Compound; Space group; Theory; Remark; Result
ZrHfLiN₃; No. 12; PET-OMat-S (machine-learned potential); -; "shear modulus (Hill average) 70.28 GPa; Young's modulus (Hill average) 178.8 GPa; highest zone-centre vibration of the computed cell 669.8 cm⁻¹; energy of mixing from LiHf2N3 and LiZr2N3 in the P-3m1 structure 1.150 meV/atom; Poisson's ratio (Hill average) 0.272; longitudinal speed of sound in a polycrystal 5.474 km/s"
Ni3PtCu12; Im-3m; EAM (force field); -; "shear modulus (Hill average) 63.48 GPa; Young's modulus (Hill average) 164.4 GPa; highest zone-centre vibration of the computed cell 290.3 cm⁻¹; energy of mixing from PtCu3 and NiCu3 in the Pm-3m structure 4.710 meV/atom; Poisson's ratio (Hill average) 0.295; longitudinal speed of sound in a polycrystal 4.632 km/s"
Cu₆Pt₃NiSc₆; No. 174; PET-OMat-S (machine-learned potential); -; "shear modulus (Hill average) 34.59 GPa; Young's modulus (Hill average) 93.27 GPa; highest zone-centre vibration of the computed cell 273.4 cm⁻¹; energy of mixing from Sc3Ni2Cu3 and Sc3Pt2Cu3 in the P-62m structure 5.355 meV/atom; Poisson's ratio (Hill average) 0.348; longitudinal speed of sound in a polycrystal 4.335 km/s"
NiPd; No. 156; MEAM (force field); -; "shear modulus (Hill average) 64.55 GPa; Young's modulus (Hill average) 173.7 GPa; elastic constant C11 296.1 GPa; elastic constant C12 160.9 GPa; elastic constant C13 121.1 GPa; elastic constant C33 292.1 GPa"
LT-PtTiGe; -; r²SCAN; -; "shear modulus (Hill average) 67.38 GPa; Young's modulus (Hill average) 178.2 GPa; elastic constant C11 226.8 GPa; elastic constant C12 137.4 GPa; elastic constant C44 88.72 GPa; Poisson's ratio (Hill average) 0.322"
Ti₂ZrScP₂; No. 107; MACE-MPA-0 (machine-learned potential); -; "shear modulus (Hill average) 79.67 GPa; Young's modulus (Hill average) 201.3 GPa; elastic constant C11 203.1 GPa; elastic constant C12 115.2 GPa; elastic constant C13 91.45 GPa; elastic constant C33 276.9 GPa"
ordered Hf₀.₅Ti₀.₅C; No. 160; MACE-MPA-0 (machine-learned potential); -; "shear modulus (Hill average) 189.1 GPa; Young's modulus (Hill average) 453.2 GPa; elastic constant C11 494.0 GPa; elastic constant C12 118.7 GPa; elastic constant C13 134.0 GPa; elastic constant C33 493.4 GPa"
Hg₃MgSTe₃; No. 6; MACE-MPA-0 (machine-learned potential); -; "shear modulus (Hill average) 13.83 GPa; Young's modulus (Hill average) 36.82 GPa; highest zone-centre vibration of the computed cell 273.8 cm⁻¹; Poisson's ratio (Hill average) 0.331; longitudinal speed of sound in a polycrystal 2.932 km/s; transverse speed of sound in a polycrystal 1.473 km/s"
Al₃Ni₃Co₂; No. 38; EAM (force field); doubtful: it relaxed to a cell whose proportions differ from the given one's by over 8%; "shear modulus (Hill average) 75.03 GPa; Young's modulus (Hill average) 197.1 GPa; highest zone-centre vibration of the computed cell 409.0 cm⁻¹; energy of mixing from Co5Al3 and Ni5Al3 in the Cmmm structure -21.16 meV/atom; Poisson's ratio (Hill average) 0.313; longitudinal speed of sound in a polycrystal 6.408 km/s"
LiSiGeAs3; Cc; PET-MAD-S 1.6 (machine-learned potential); -; "shear modulus (Hill average) 26.77 GPa; Young's modulus (Hill average) 68.04 GPa; highest zone-centre vibration of the computed cell 425.3 cm⁻¹; energy of mixing from LiGe2As3 and LiSi2As3 in the Imm2 structure -3.490 meV/atom; Poisson's ratio (Hill average) 0.271; longitudinal speed of sound in a polycrystal 4.546 km/s"
NiUSrBaO₆; No. 216; HSE06; -; "shear modulus (Hill average) 56.77 GPa; Young's modulus (Hill average) 148.3 GPa; largest spin moment on one atom 1.705 μB; Poisson's ratio (Hill average) 0.307; longitudinal speed of sound in a polycrystal 5.282 km/s; transverse speed of sound in a polycrystal 2.790 km/s"
Cu4AuSn; C2; PET-OMAD-S (machine-learned potential); -; "shear modulus (Hill average) 32.48 GPa; Young's modulus (Hill average) 90.11 GPa; highest zone-centre vibration of the computed cell 209.4 cm⁻¹; energy of mixing from Au5Sn and Cu5Sn in the R32 structure -13.48 meV/atom; Poisson's ratio (Hill average) 0.387; longitudinal speed of sound in a polycrystal 3.949 km/s"
Au₅Ni₃Co₂Fe₂; No. 8; EAM (force field); -; "shear modulus (Hill average) 36.91 GPa; Young's modulus (Hill average) 102.2 GPa; highest zone-centre vibration of the computed cell 212.7 cm⁻¹; energy of mixing from FeCoNi4 and FeCoAu4 in the Amm2 structure -11.15 meV/atom; Poisson's ratio (Hill average) 0.384; longitudinal speed of sound in a polycrystal 3.727 km/s"
ordered Sc₀.₇₅Al₀.₂₅N; No. 215; optB86b-vdW; -; "shear modulus (Hill average) 48.76 GPa; Young's modulus (Hill average) 132.4 GPa; energy of mixing from AlN and ScN in the F-43m structure 72.86 meV/atom; Poisson's ratio (Hill average) 0.358; longitudinal speed of sound in a polycrystal 8.080 km/s; transverse speed of sound in a polycrystal 3.803 km/s"
Cd₄RhY; No. 216; r²SCAN; -; "shear modulus (Hill average) 45.66 GPa; Young's modulus (Hill average) 117.7 GPa; elastic constant C11 154.4 GPa; elastic constant C12 62.56 GPa; elastic constant C44 45.49 GPa; highest zone-centre vibration of the computed cell 259.6 cm⁻¹"
InAl₂PdRh₂Zr₃; No. 38; SevenNet-l3i5 (machine-learned potential); doubtful: it relaxed to a cell whose proportions differ from the given one's by over 8%; "shear modulus (Hill average) 18.43 GPa; Young's modulus (Hill average) 52.47 GPa; highest zone-centre vibration of the computed cell 296.4 cm⁻¹; energy of mixing from Zr3Rh2PdAl3 and Zr3Rh2PdIn3 in the P-62m structure -19.39 meV/atom; Poisson's ratio (Hill average) 0.424; longitudinal speed of sound in a polycrystal 4.328 km/s"
K2NaGaH6; Fm-3m; PBEsol; -; "shear modulus (Hill average) 22.29 GPa; Young's modulus (Hill average) 53.22 GPa; elastic constant C11 55.92 GPa; elastic constant C12 15.46 GPa; elastic constant C44 23.78 GPa; highest zone-centre vibration of the computed cell 1518 cm⁻¹"
FrAu3Se2; C2/m; PET-MAD-S 1.6 (machine-learned potential); -; "shear modulus (Hill average) 6.17 GPa; Young's modulus (Hill average) 15.80 GPa; Poisson's ratio (Hill average) 0.281; longitudinal speed of sound in a polycrystal 1.545 km/s; transverse speed of sound in a polycrystal 0.853 km/s; elastic Debye temperature 89.37 K"
Fe7Co5PdNi; P4mm; MACE-MPA-0 (machine-learned potential); -; "shear modulus (Hill average) 76.44 GPa; Young's modulus (Hill average) 202.0 GPa; elastic constant C11 248.6 GPa; elastic constant C12 148.6 GPa; elastic constant C13 169.2 GPa; elastic constant C33 225.0 GPa"
Al₄Cu₄WTa₃; No. 8; PET-OMat-S (machine-learned potential); -; "shear modulus (Hill average) 99.18 GPa; Young's modulus (Hill average) 248.9 GPa; Poisson's ratio (Hill average) 0.255"
Zn₂IrSr; No. 166; SevenNet-0 (machine-learned potential); -; "shear modulus (Hill average) 15.60 GPa; Young's modulus (Hill average) 43.53 GPa; elastic constant C11 120.1 GPa; elastic constant C12 75.12 GPa; elastic constant C13 42.32 GPa; elastic constant C33 87.51 GPa"
LaMo2Si2C; P4/mmm; MACE-MPA-0 (machine-learned potential); -; "shear modulus (Hill average) 86.99 GPa; Young's modulus (Hill average) 224.0 GPa; elastic constant C11 340.9 GPa; elastic constant C12 151.3 GPa; elastic constant C13 99.97 GPa; elastic constant C33 238.7 GPa"
Co₁₀V₃Ta₃; No. 44; PET-OMat-S (machine-learned potential); -; "shear modulus (Hill average) 76.53 GPa; Young's modulus (Hill average) 205.9 GPa; highest zone-centre vibration of the computed cell 293.7 cm⁻¹; energy of mixing from V3Co5 and Ta3Co5 in the Cmmm structure -10.02 meV/atom; Poisson's ratio (Hill average) 0.345; longitudinal speed of sound in a polycrystal 5.466 km/s"
Zr4RuOs3Fe4Sn4; P-43m; PET-OMat-S (machine-learned potential); -; "shear modulus (Hill average) 92.41 GPa; Young's modulus (Hill average) 235.8 GPa; elastic constant C11 292.3 GPa; elastic constant C12 117.0 GPa; elastic constant C44 95.72 GPa; highest zone-centre vibration of the computed cell 255.3 cm⁻¹"